Simulation summary

an isolated pair of neutral Ga and Bi atoms, lowest electronic state found, head-on collision, by centre-of-mass energy by scalar-relativistic MP2 (remark: not checked against measurements) → distance of closest approach (at 300 eV) 0.931 Å
Ti(NMe2)4 adsorbed on bare anatase TiO2(101), coverage 0.52 per nm², reacted: split into TiC6H18N3 (on O and Ti) and C2H6N (on Ti), 1 Ti-N bond opened by HSE06-D3//r2SCAN+rVV10 (remark: not checked against measurements; other products may be lower) → reactive adsorption energy from the gas (negative if exothermic) -2.61 eV
the gas-phase dissociative electron attachment e⁻ + AlMe2(hfac) → AlMe2 + hfac⁻, hfac: hexafluoroacetylacetonato by ωB97M-V//ωB97X-D3(BJ) (remark: not checked against measurements) → thermochemical threshold energy at 0 K 2.06 eV
α-cristobalite SiO2(101) with 4.9 single silanols per nm², C atom (in C8H14HfNO; bonded to H, 2 C and Hf; one of 5 alike) of the adsorbed product of the step O-Hf(C5H5)(NMe2)2* + MeOH → O-Hf(C5H5)(NMe2)(OMe)* + HNMe2 (earlier: HfCp(NMe2)3 binds at O-H and loses NMe2 as HNMe2), coverage 0.61 per nm² by HSE06 ΔSCF on r2SCAN+rVV10 geometries (remark: not checked against measurements; the product may have lower forms) → core-level C 1s binding-energy shift (relative to C bonded to H, 2 C and Hf in gaseous HfCp(NMe2)3) 0.35 eV
Ti-doped m-ZrO2 (P21/c), 37.5 cat% Ti, σ = 0, single SQS configuration, Zr20Ti12O64 by r2SCAN+rVV10 (remark: not checked against measurements) → Hill bulk modulus 144 GPa, Hill shear modulus 68 GPa
gaseous Hf(SiH3)(NMe2)3 by PBE0-D3(BJ) → dipole moment 3.90 D, HOMO energy -6.31 eV, calculated HOMO-LUMO gap 5.91 eV, zero-point energy 703.4 kJ/mol, standard entropy at 298 K 586 J/(mol K), harmonic wavenumber of the strongest infrared band 2135 cm-1
zinc blende CdS (F-43m, #216), As incorporated on the Cd sublattice by r2SCAN → Bader charge of the As atom (defect charge +3) 1.20 e, Bader charge of the As atom (defect charge +2) 0.98 e, Bader charge of the As atom (defect charge +1) 0.92 e
wurtzite AlN doped with Zr (6.25% of cation sites), charge-compensated by cation vacancies (2.08% of cation sites), σ = 0, single SQS configuration, Al44Zr3N48 by LDA (remark: the same calculation in r2SCAN+rVV10 missed its lab check) → electromechanical coupling kt² 13.2 %
amorphous Al2O3 with 7.2 OH per nm², diethylzinc adsorbed, 1.11 nm² cell, gas at 10 Pa by transition-state theory on optB88-vdW//r2SCAN+rVV10 (remark: not checked against measurements; one patch of a glass that a learned potential made; the slab has a lower form) → log10 of the equilibrium fractional coverage by the intact molecule, ignoring reactions (250 °C) -3.3
Ru(0001) surface with a 1/4 ML p(2×2) oxygen adlayer in hcp hollow sites, C atom (in C3H9Si; bonded to 3 H and Si; one of 3 alike) of reacted SiHMe3 (split into C3H9Si (on O) and H (on Ru)), 0.99 nm⁻² coverage by RPBE ΔSCF on r2SCAN+rVV10 geometries (remark: its lab check passed, but had no case like this; other products may be lower; the hole is probably overscreened in this small cell) → core-level C 1s binding energy (from the Fermi level, calibrated to one measured line) 284.23 eV
F-covered monoclinic ZrO2(-111), 18.0 F atoms/nm², reaction Zr* + 4 F* + 2 SiBr4(g) → Zr vacancy + ZrF2Br2(g) + 2 SiFBr3(g) at a top Zr atom (originally bonded to already come out onto the surface, 6.4 Å from its site, and has 6 F), after surface restructuring, in a cell of 1.33 nm² by r2SCAN+rVV10 (remark: this method missed its lab check on which materials etch; the surface has many rebuilt forms, and lower ones may exist; the surface is metastable, as it has a lower form) → overall reaction energy per atom removed 1.79 eV
Si2N2O (Cmc21), interstitial H, in its lowest form at each charge by r2SCAN (remark: not checked against measurements) → lowest principal value of the elastic dipole (positive if it expands the crystal) (charge +1, Fermi level at the valence band top) -4.9 eV, middle principal value of the elastic dipole (positive if it expands the crystal) (charge +1, Fermi level at the valence band top) -3.3 eV, highest principal value of the elastic dipole (positive if it expands the crystal) (charge +1, Fermi level at the valence band top) -2.2 eV